DFT results

r2SCAN+rVV10 predicts that a Hf atom (bonded to 4 N, and to F of the surface) of intact adsorbed Hf(NMe2)4 on amorphous HfO$_{2}$ with a surface fluorine density of 6.7 nm⁻² (adsorbed at a surface density of 0.84 × 10¹⁴ per cm²) (remark: one small patch, and a learned potential made the glass; the surface is metastable, as it has a lower form) has a d$_{min}$(Hf–N) of 2.02 Å, a largest bond length d(Hf–N) of 2.18 Å, a bond length between adsorbate Hf and surface F of 2.24 Å and a z − z(top heavy atom of the adsorbate-free surface) of 0.1 Å.